DFT results

harmonic transition-state theory on r²SCAN+rVV10//rev-vdW-DF2 gives C$_{6}$H$_{6}$* → cyclo[CCHCHCHCHCH]* + H* on the Ru(10-11) surface (remark: the same calculation in rev-vdW-DF2 missed its lab check on barriers) a base-10 logarithm of the forward reaction rate constant in s⁻¹ at 200 °C of 8.0, a base-10 logarithm of the forward reaction rate constant in s⁻¹ at 300 °C of 8.9, a base-10 logarithm of the forward reaction rate constant in s⁻¹ at 400 °C of 9.6, a log10(k$_{rev}$/s⁻¹) at 300 °C, per site at unit coverages of 7.0 and a log10 of the reaction probability per incident gas molecule at 300 °C of 0.0.
harmonic transition-state theory on rev-vdW-DF2 predicts that the surface reaction CH$_{2}$NH_ads → CHNH_ads + H_ads on CoSi(100), Co/Si termination (remark: this method missed its lab check on barriers) has a base-10 logarithm of the forward reaction rate constant in s⁻¹ at 200 °C of 6.2, a base-10 logarithm of the forward reaction rate constant in s⁻¹ at 300 °C of 7.5, a base-10 logarithm of the forward reaction rate constant in s⁻¹ at 400 °C of 8.4, a log10(k$_{rev}$/s⁻¹) at 300 °C, per site at unit coverages of 10.6 and a log10 of the reaction probability per incident gas molecule at 300 °C of 0.0.
harmonic transition-state theory on r²SCAN+rVV10//rev-vdW-DF2 gives the decomposition step of surface-bound cyclic C(C)CHCHCHCH to cyclic C(C)CCHCHCH plus adsorbed H on Rh(211) (remark: the same calculation in rev-vdW-DF2 missed its lab check on barriers; the slab's lower magnetic state isn't used) a base-10 logarithm of the forward reaction rate constant in s⁻¹ at 200 °C of 6.4, a base-10 logarithm of the forward reaction rate constant in s⁻¹ at 300 °C of 7.6, a base-10 logarithm of the forward reaction rate constant in s⁻¹ at 400 °C of 8.4 and a log10(k$_{rev}$/s⁻¹) at 300 °C, per site at unit coverages of 6.9.
harmonic transition-state theory on optB88-vdW//rev-vdW-DF2 predicts that OCHCHCO* → OCCHCO* + H* on Co(0001) (remark: the same calculation in rev-vdW-DF2 missed its lab check on barriers) has a base-10 logarithm of the forward reaction rate constant in s⁻¹ at 200 °C of 10.8, a base-10 logarithm of the forward reaction rate constant in s⁻¹ at 300 °C of 11.2, a base-10 logarithm of the forward reaction rate constant in s⁻¹ at 400 °C of 11.5, a log10(k$_{rev}$/s⁻¹) at 300 °C, per site at unit coverages of 8.4 and a log10 of the reaction probability per incident gas molecule at 300 °C of 0.0.
harmonic transition-state theory on optB88-vdW//rev-vdW-DF2 gives the dissociation of adsorbed AlO into adsorbed Al and O on Mo(321) (remark: the same calculation in rev-vdW-DF2 missed its lab check on barriers) a base-10 logarithm of the forward reaction rate constant in s⁻¹ at 200 °C of 4.5, a base-10 logarithm of the forward reaction rate constant in s⁻¹ at 300 °C of 5.9, a base-10 logarithm of the forward reaction rate constant in s⁻¹ at 400 °C of 7.0 and a log10(k$_{rev}$/s⁻¹) at 300 °C, per site at unit coverages of 7.5.
harmonic transition-state theory on RPBE//rev-vdW-DF2 predicts that the reaction CH2C(CH)CH2* → CH2C(C)CH2* + H* on Si-terminated tetragonal MoSi2(112) has a base-10 logarithm of the forward reaction rate constant in s⁻¹ at 200 °C of 3.2, a base-10 logarithm of the forward reaction rate constant in s⁻¹ at 300 °C of 5.1, a base-10 logarithm of the forward reaction rate constant in s⁻¹ at 400 °C of 6.4 and a log10(k$_{rev}$/s⁻¹) at 300 °C, per site at unit coverages of 1.5.
harmonic transition-state theory on rev-vdW-DF2 predicts that CH$_{3}$CH$_{2}$CHC* → CH$_{2}$CH$_{2}$CHC* + H* on Ir(211) (remark: this method missed its lab check on barriers) has a base-10 logarithm of the forward reaction rate constant in s⁻¹ at 200 °C of 9.2, a base-10 logarithm of the forward reaction rate constant in s⁻¹ at 300 °C of 9.7, a base-10 logarithm of the forward reaction rate constant in s⁻¹ at 400 °C of 10.1 and a log10(k$_{rev}$/s⁻¹) at 300 °C, per site at unit coverages of 6.1.
harmonic transition-state theory on RPBE//rev-vdW-DF2 gives the reaction Pt(CH3)(cod)* → Pt(CH3)* + cod* on Si-terminated PtSi(011) (axes b < a < c) (cod: 1,5-cyclooctadiene) (remark: a much lower path may exist; DFT didn't follow the whole path) a base-10 logarithm of the forward reaction rate constant in s⁻¹ at 200 °C of 0.0, a base-10 logarithm of the forward reaction rate constant in s⁻¹ at 300 °C of 2.6, a base-10 logarithm of the forward reaction rate constant in s⁻¹ at 400 °C of 4.4 and a log10(k$_{rev}$/s⁻¹) at 300 °C, per site at unit coverages of -8.7.
harmonic transition-state theory on rev-vdW-DF2 predicts that the reaction CpH* → (Cp)* + H* on Si-terminated TiSi(210) (axes b < c < a) (remark: this method missed its lab check on barriers; the saddle is mainly another motion than the bond's breaking) has a base-10 logarithm of the forward reaction rate constant in s⁻¹ at 200 °C of 9.8, a base-10 logarithm of the forward reaction rate constant in s⁻¹ at 300 °C of 10.4, a base-10 logarithm of the forward reaction rate constant in s⁻¹ at 400 °C of 10.8, a log10(k$_{rev}$/s⁻¹) at 300 °C, per site at unit coverages of 3.7 and a log10 of the reaction probability per incident gas molecule at 300 °C of -0.1.
harmonic transition-state theory on r²SCAN+rVV10//rev-vdW-DF2 gives CH$_{3}$Cl(ads) → CH$_{3}$(ads) + Cl(ads) on Al-terminated RuAl(100) (remark: the same calculation in rev-vdW-DF2 missed its lab check on barriers) a base-10 logarithm of the forward reaction rate constant in s⁻¹ at 200 °C of 10.0, a base-10 logarithm of the forward reaction rate constant in s⁻¹ at 300 °C of 10.6, a base-10 logarithm of the forward reaction rate constant in s⁻¹ at 400 °C of 11.0, a log10(k$_{rev}$/s⁻¹) at 300 °C, per site at unit coverages of -9.4 and a log10 of the reaction probability per incident gas molecule at 300 °C of -0.8.
harmonic transition-state theory on r²SCAN+rVV10//rev-vdW-DF2 gives the reaction Al(MeCp)* → Al* + (MeCp)* on Al/Sc-terminated Al3Sc(111) (remark: the same calculation in rev-vdW-DF2 missed its lab check on barriers; DFT didn't follow the whole path) a base-10 logarithm of the forward reaction rate constant in s⁻¹ at 200 °C of 7.1, a base-10 logarithm of the forward reaction rate constant in s⁻¹ at 300 °C of 7.9, a base-10 logarithm of the forward reaction rate constant in s⁻¹ at 400 °C of 8.4, a log10(k$_{rev}$/s⁻¹) at 300 °C, per site at unit coverages of 5.7 and a log10 of the reaction probability per incident gas molecule at 300 °C of 0.0.